According to PBEsol ΔSCF on r2SCAN+rVV10 geometries, a C atom (bonded to 3 H and Al; C-Al 1.96 Å) of intact adsorbed AlMe3 on bare, unpassivated (-111) surface of the monoclinic polymorph of HfO2 (coverage 0.76 per nm²) (remark: its lab check passed, but had no case like this) has a C 1s binding energy (referenced to the vacuum level of the adsorbate-free surface, calibrated to one measured line) of 288.11 eV.
At the HSE06 ΔSCF on r2SCAN+rVV10 geometries level, a C atom (in C5H7O2; bonded to O and 2 C; one of 2 alike) of reacted acetylacetone (enol) (split into C5H7O2 (on Al) and H (on O)) on bare α-Al2O3(1-102) (coverage 0.82 per nm²) (remark: other products may be lower; less sure, as electrons probably drifted into a level that the hole pulls down) shows a C 1s binding energy (referenced to the vacuum level of the adsorbate-free surface, calibrated to one measured line) of 292.47 eV.